Computed values

glassy Ga₂O₃, O atom (bonded to 3 Ga; 2.68 Å from the defect) at an O vacancy holding one H (charge -1; as H on metal; the missing O was bonded to 3 Ga; nearest metals Ga at 1.7 Å, Ga at 1.9 Å, Ga at 2.2 Å, Ga at 2.7 Å and Ga at 3.2 Å) | DFT (r2SCAN) (remark: not checked against measurements; a learned potential made the glass; metals trap two of the electrons, and in HSE06 such forms are almost never as stable as charge +1; without the cell's charged background, about 0.2 eV higher per unit of positive charge; with the core hole its sign may differ) | initial-state O 1s binding-energy shift (relative to its element's mean in the defect-free film) -0.20 eV | initial-state O 1s binding-energy shift (relative to the same atom without the defect) -0.04 eV
gas-phase abstraction reaction of VCl₄ with SiH₃ to give VCl₃ and SiH₃Cl | PW6B95-D3(BJ)//ωB97X-D3(BJ) (remark: the same calculation in ωB97M-V missed its lab check on transition metals' reaction enthalpies) | reaction enthalpy at 298 K -170.0 kJ/mol